Simulation summary

- Ca3Ga2Ge4O14 [C2]: r²SCAN shifted to the HSE06 gap onset of direct absorption at 1 per μm 5.34 eV, computed onset above band gap 0.26 eV, onset of direct absorption at 10 per μm 6.08 eV, direct absorption at 589 nm 0.00 per μm, efficiency of an ideal solar cell 0.5 μm thick by direct absorption 0.0 %
- ScNi$_{2}$As$_{2}$ [P4/nmm, no. 129]: r2SCAN states at the Fermi level per eV per atom of its element (Sc 3d) 0.59, states at the Fermi level per eV per atom of its element (Ni 3d) 0.67, states at the Fermi level per eV per atom of its element (As 4s) 0.058, states at the Fermi level per eV per atom of its element (As 4p) 0.33
- Fr$_{2}$TlYBr$_{6}$ [Fm-3m, no. 225]: HSE06 computed band gap 4.42 eV
- Cu$_{2}$NpI$_{6}$ [C2/m, no. 12]: r²SCAN+rVV10 sizes of spin moments (with spin-orbit coupling, Cu) 0.10 μB, sizes of spin moments (with spin-orbit coupling, Np) 3.51 μB, net spin moment (with spin-orbit coupling) 3.21 μB per formula unit
- TiFe$_{2}$Pt$_{8}$ [C2/m, no. 12]: r2SCAN elastic constant (C11) 354 GPa, elastic constant (C12) 203 GPa, elastic constant (C13) 150 GPa, elastic constant (C22) 314 GPa, elastic constant (C23) 198 GPa, elastic constant (C33) 360 GPa
- SrYSb [I4/mmm]: r²SCAN+rVV10 log moment slope with log volume -1.07, hydrostatic bulk modulus 41.8 GPa
- LaYAl [I4mm, no. 107]: r2SCAN wavelength (dip in reflectance) 430 nm, reflectance (dip in reflectance) 49 %
- C6H3O2NCl2 [P-1]: r²SCAN+rVV10 field gradient Vzz (N) -2.02 ×10²¹ V/m², field gradient's asymmetry (N) 0.24, quadrupole coupling size (N) 0.997 MHz, highest NQR line (N) 0.806 MHz
- Hf$_{2}$FeGe [P2$_{1}$/m, no. 11]: r2SCAN Neel temperature 491 K, mean field temperature 689 K, Curie Weiss temperature -590 K, magnon bandwidth 351 meV, fastest magnon speed 120 km/s
- ordered La$_{3}$GeSe$_{0.5}$S$_{1.5}$ [C2/m, no. 12]: r²SCAN+rVV10 bulk modulus 73 GPa
- Zr$_{4}$Ni$_{2}$Ga$_{5}$ [P2/m, no. 10]: r2SCAN formation energy -0.56 eV/atom
- La2IrAgIn [P21/m]: r2SCAN absorption of a small sphere in water (400 to 700 nm) 17 μm²/μm³, absorption of a small sphere in water (700 to 1350 nm) 5.8 μm²/μm³